DFT results

## KNbO₃ with the perovskite structure, (001)-oriented film under -1% biaxial strain, monoclinic Cm phase, pseudocubic axes with a ≤ b
r2SCAN+rVV10 results
remark: not checked against measurements; functionals give different space groups
unit-cell edge length a: 3.967 Å
b lattice parameter: 3.967 Å
cell parameter along the c axis: 4.066 Å
volume per formula unit: 63.98 Å^3
average cation–anion–cation bond angle between linked octahedra: 171.9 deg
largest departure of a unit-cell angle from 90°: 0.1 deg

## rutile TiO₂ with 1 Ti replaced by Zr in a supercell of 8 formula units, (110) film at -2% biaxial strain, space group Imm2, the ideal rutile cell's axes a ≤ b
GGA-PBEsol results
remark: not checked against measurements; for one orientation of the dopants
unit-cell edge length a: 4.618 Å
b lattice parameter: 4.618 Å
cell parameter along the c axis: 2.921 Å
volume per formula unit: 31.14 Å^3
largest departure of a unit-cell angle from 90°: 1.1 deg

## 8-formula-unit BaTiO₃ perovskite supercell with 5 Ca substituted for Ba, orthorhombic Pmm2, single special quasirandom structure, stress-free, pseudocubic axes a ≤ b ≤ c
r2SCAN+rVV10 results
remark: not checked against measurements
unit-cell edge length a: 3.857 Å
b lattice parameter: 3.864 Å
cell parameter along the c axis: 3.996 Å
volume per formula unit: 59.56 Å^3

## zinc blende AlN with B on 16.7% of the cation sites, stress-free, one quasi-random Al40B8N48 cell
r2SCAN+rVV10 results
remark: not checked against measurements
unit-cell edge length a: 4.246 Å